First-principles data

formula & symmetry & system & functional & remark & optical ionization energy (vertical) for electron detrapping from charge -1 [eV] & E$_{em}$^vert (h⁺ capture, initial q = -1) [eV] \\
\hline
alpha-quartz SiO2 & P3221 & B on Si's site next to interstitial Cu, net spin 0 μB at charge 0 and 1 μB at charge -1 & DD-r2SCAN & one charge is never the lowest (negative U); such values missed their lab check & 4.73 & 5.85 \\